Calculated properties

[r²SCAN+rVV10] tetragonal Ag4 S5 Te1 in I4/m: formation enthalpy = -0.06 eV per atom